Simulation summary

Within B1WC, C1 O2 in Pbcn (at a pressure of 4 GPa) is found to have a calculated minimum direct energy gap of 8.374 eV.